Calculated properties

| Formula | Symmetry | System | lab value | Functional | Result |
|---|---|---|---|---|---|
| AgHF2 | R-3m | (11-20) surface, 9.3 Å film | - | DFT-r2SCAN | conduction band minimum below the vacuum level 3.76 eV |
| ZrTiSi2 | Pmc21 | Nb substituting for Zr (site 2 of 2), 12.5% Nb | - | DFT-r2SCAN | unit cell dimension a 3.712 Å; unit-cell edge length b 10.27 Å; cell length c 6.756 Å; average distance from the impurity site to the 7 nearest atoms 2.711 Å; per-atom volume change ΔV/V_0 -1.053 % |
| Ge2 Si2 Ta1 Ti1 | C2, monoclinic | (100) face, slab thickness = 8.5 Å | - | DFT-r2SCAN | electronic density of states near the Fermi level (within about 0.2 eV) 0.508 states/eV per atom |
| stannite Cu2HgSnSe4 | - | point defect V_Se^0, supercell size: 32 atoms | - | DFT-PBEsol | average outward breathing displacement of the defect's nearest neighbours -0.414 Å; greatest distance moved by any host atom 2.278 Å |
| Ni3C | R-3c | Au substituting for Ni, 1 in 24 | - | DFT-PBEsol | unit cell dimension a 4.586 Å; cell length c 12.87 Å; average distance from the impurity site to the 2 nearest atoms 2.097 Å; per-atom volume change ΔV/V_0 2.552 % |
| 4H-gallium(II) selenide | - | two-dimensional crystal, 2-layer slab | GaSe (phase not stated): electron affinity = 3.35 eV | DFT (LDA) | conduction band minimum below the vacuum level 4.42 eV |
| Au2Cu5 | C2/m | (100) surface, 8.7 Å film | - | EAM (force field) | surface energy γ 1.69 J/m² |
| half-Heusler TiPtGe | - | point defect V_Ge^0, 24-atom simulation cell, with respect to the elemental phases | - | DFT-PBE | energy of formation 3.69 eV |